Q: What does HSE06-D3(BJ)//r2SCAN+rVV10 give for the reaction O-[C4H12NSi]* + Ta(NMe2)5 → O-Ta(NMe2)4* + [C4H12NSi]NMe2 (Ta(NMe2)5 = pentakis(dimethylamido)tantalum) at a full inhibitor layer of bis(dimethylamino)dimethylsilane (bound by SiMe2(NMe2)2 + H* → SiC4H12N* + C2H7N; 2.1 per nm²) on a-SiO2 with a surface OH coverage of 4.1 per nm² (cell footprint 1.45 nm²) (remark: not checked against measurements; one patch of a glass that a learned potential made; the slab has a lower form)?
A: The energy change of reaction from isolated reactants to adsorbed products is 1.27 eV and the reaction energy including product desorption, relative to the separated reactants is 0.26 eV.